Computed values

Task: estimate the r2SCAN+rVV10 shifted to the HSE06 gap result for Cs3Nb2AsSe11 (#9).
Answer: theoretical absorption onset relative to the band gap 0.12 eV, direct absorption onset at α = 10 μm⁻¹ 2.08 eV and ideal solar cell efficiency for a 0.5 μm thick absorber with direct absorption only 20.1 %

Task: estimate the r2SCAN shifted to the HSE06 gap result for K2CrPu3O12 (#12).
Answer: theoretical absorption onset relative to the band gap 0.13 eV, direct absorption onset at α = 10 μm⁻¹ 2.25 eV, direct absorption coefficient at 589 nm 1.7 per μm and ideal solar cell efficiency for a 0.5 μm thick absorber with direct absorption only 20.2 %

Q: What does r2SCAN+rVV10 shifted to the HSE06 gap give for Rb3Y3SnS8 (R-3m)?
A: The theoretical absorption onset relative to the band gap is 0.15 eV, the direct absorption onset at α = 10 μm⁻¹ is 3.50 eV, the direct absorption coefficient at 589 nm is 1.4 per μm and the ideal solar cell efficiency for a 0.5 μm thick absorber with direct absorption only is 22.5 %.

Task: estimate the r2SCAN+rVV10 shifted to the HSE06 gap result for Tl2RuCl6 (#139).
Answer: theoretical absorption onset relative to the band gap 0.09 eV, direct absorption onset at α = 10 μm⁻¹ 2.62 eV, direct absorption coefficient at 589 nm 0.39 per μm and ideal solar cell efficiency for a 0.5 μm thick absorber with direct absorption only 17.9 %

Task: estimate the r2SCAN+rVV10 shifted to the HSE06 gap result for TlAuTc2O8 (#12).
Answer: theoretical absorption onset relative to the band gap 0.05 eV, direct absorption onset at α = 10 μm⁻¹ 2.14 eV, direct absorption coefficient at 589 nm 4.9 per μm and ideal solar cell efficiency for a 0.5 μm thick absorber with direct absorption only 27.8 %

Q: What does r2SCAN+rVV10 shifted to the HSE06 gap give for GeSi2Se6 (#15)?
A: The theoretical absorption onset relative to the band gap is 0.37 eV, the direct absorption onset at α = 10 μm⁻¹ is 2.72 eV, the direct absorption coefficient at 589 nm is 0.0064 per μm and the ideal solar cell efficiency for a 0.5 μm thick absorber with direct absorption only is 11.8 %.

Q: What does r2SCAN+rVV10 shifted to the HSE06 gap give for C12H6Br2Cu2FeN8 (C2/c)?
A: The theoretical absorption onset relative to the band gap is 0.18 eV, the direct absorption onset at α = 10 μm⁻¹ is 2.81 eV, the direct absorption coefficient at 589 nm is 0.00 per μm and the ideal solar cell efficiency for a 0.5 μm thick absorber with direct absorption only is 11.7 %.

Task: estimate the r2SCAN+rVV10 shifted to the HSE06 gap result for C10H14N2O4 (#2).
Answer: theoretical absorption onset relative to the band gap 0.20 eV, direct absorption onset at α = 10 μm⁻¹ 2.80 eV, direct absorption coefficient at 589 nm 0.00 per μm and ideal solar cell efficiency for a 0.5 μm thick absorber with direct absorption only 15.0 %

Task: estimate the r2SCAN+U+rVV10 shifted to the HSE06 gap result for K2WBr4Cl2 (C2/m).
Answer: theoretical absorption onset relative to the band gap 0.29 eV, direct absorption onset at α = 10 μm⁻¹ 3.42 eV, direct absorption coefficient at 589 nm 0.11 per μm and ideal solar cell efficiency for a 0.5 μm thick absorber with direct absorption only 13.3 %

Q: What does r2SCAN+U shifted to the HSE06 gap give for V3O5F (#38)?
A: The theoretical absorption onset relative to the band gap is 0.09 eV, the direct absorption onset at α = 10 μm⁻¹ is 1.97 eV, the direct absorption coefficient at 589 nm is 12 per μm and the ideal solar cell efficiency for a 0.5 μm thick absorber with direct absorption only is 25.5 %.

Task: estimate the r2SCAN shifted to the HSE06 gap result for DyHo2YN4 (#10) (remark: 4f levels left out).
Answer: theoretical absorption onset relative to the band gap 0.34 eV, direct absorption onset at α = 10 μm⁻¹ 1.43 eV, direct absorption coefficient at 589 nm 20 per μm and ideal solar cell efficiency for a 0.5 μm thick absorber with direct absorption only 22.0 %

Task: estimate the r2SCAN shifted to the HSE06 gap result for AcScPuO6 (P-31c).
Answer: theoretical absorption onset relative to the band gap 0.14 eV, direct absorption onset at α = 10 μm⁻¹ 3.49 eV, direct absorption coefficient at 589 nm 0.00 per μm and ideal solar cell efficiency for a 0.5 μm thick absorber with direct absorption only 4.6 %

Task: estimate the r2SCAN+rVV10 shifted to the HSE06 gap result for NbSeS (#186).
Answer: theoretical absorption onset relative to the band gap 0.04 eV, direct absorption onset at α = 10 μm⁻¹ 0.68 eV, direct absorption coefficient at 589 nm 14 per μm and ideal solar cell efficiency for a 0.5 μm thick absorber with direct absorption only 18.6 %

Q: What does r2SCAN shifted to the HSE06 gap give for Ca4GeN4 (#14)?
A: The theoretical absorption onset relative to the band gap is 0.09 eV, the direct absorption onset at α = 10 μm⁻¹ is 3.40 eV, the direct absorption coefficient at 589 nm is 0.00 per μm and the ideal solar cell efficiency for a 0.5 μm thick absorber with direct absorption only is 11.0 %.

Q: What does r2SCAN shifted to the HSE06 gap give for rhombohedral GaMo4S8?
A: The theoretical absorption onset relative to the band gap is 0.10 eV, the direct absorption onset at α = 10 μm⁻¹ is 1.35 eV, the direct absorption coefficient at 589 nm is 8.7 per μm and the ideal solar cell efficiency for a 0.5 μm thick absorber with direct absorption only is 21.4 %.

Task: estimate the r2SCAN shifted to the HSE06 gap result for Cs4Np3Si4O17 (#12).
Answer: theoretical absorption onset relative to the band gap 0.00 eV, direct absorption onset at α = 10 μm⁻¹ 0.92 eV and direct absorption coefficient at 589 nm 2.7 per μm

Task: estimate the r2SCAN+rVV10 shifted to the HSE06 gap result for MgSb4Se7 (#164).
Answer: theoretical absorption onset relative to the band gap 0.42 eV, direct absorption onset at α = 10 μm⁻¹ 1.41 eV, direct absorption coefficient at 589 nm 34 per μm and ideal solar cell efficiency for a 0.5 μm thick absorber with direct absorption only 12.3 %

Q: What does r2SCAN+rVV10 shifted to the HSE06 gap give for C15H17N3O2S (P-1)?
A: The theoretical absorption onset relative to the band gap is 0.14 eV, the direct absorption onset at α = 10 μm⁻¹ is 2.28 eV, the direct absorption coefficient at 589 nm is 0.14 per μm and the ideal solar cell efficiency for a 0.5 μm thick absorber with direct absorption only is 18.1 %.

Q: What does r2SCAN shifted to the HSE06 gap give for NiGeS (#29)?
A: The theoretical absorption onset relative to the band gap is 0.49 eV, the direct absorption onset at α = 10 μm⁻¹ is 1.28 eV, the direct absorption coefficient at 589 nm is 43 per μm and the ideal solar cell efficiency for a 0.5 μm thick absorber with direct absorption only is 7.4 %.

Q: What does r2SCAN+rVV10 shifted to the HSE06 gap give for TlLaBr (P-3m1)?
A: The theoretical absorption onset relative to the band gap is 0.78 eV, the direct absorption onset at α = 10 μm⁻¹ is 1.64 eV, the direct absorption coefficient at 589 nm is 56 per μm and the ideal solar cell efficiency for a 0.5 μm thick absorber with direct absorption only is 9.6 %.

Q: What does r2SCAN shifted to the HSE06 gap give for Tl2ScInO6 (#146)?
A: The theoretical absorption onset relative to the band gap is 0.36 eV, the direct absorption onset at α = 10 μm⁻¹ is 3.00 eV, the direct absorption coefficient at 589 nm is 0.00 per μm and the ideal solar cell efficiency for a 0.5 μm thick absorber with direct absorption only is 13.0 %.

Q: What does r2SCAN shifted to the HSE06 gap+SOC give for Bi4In2S9 (#165)?
A: The theoretical absorption onset relative to the band gap is 0.72 eV, the direct absorption onset at α = 10 μm⁻¹ is 1.90 eV, the direct absorption coefficient at 589 nm is 19 per μm and the ideal solar cell efficiency for a 0.5 μm thick absorber with direct absorption only is 15.6 %.

Q: What does r2SCAN shifted to the HSE06 gap give for KPtAtO6 (P312)?
A: The theoretical absorption onset relative to the band gap is 0.24 eV, the direct absorption onset at α = 10 μm⁻¹ is 2.34 eV, the direct absorption coefficient at 589 nm is 0.00 per μm and the ideal solar cell efficiency for a 0.5 μm thick absorber with direct absorption only is 13.6 %.

Task: estimate the r2SCAN shifted to the HSE06 gap result for BaNiScS3 (P-1).
Answer: theoretical absorption onset relative to the band gap 0.04 eV, direct absorption onset at α = 10 μm⁻¹ 1.67 eV and ideal solar cell efficiency for a 0.5 μm thick absorber with direct absorption only 32.0 %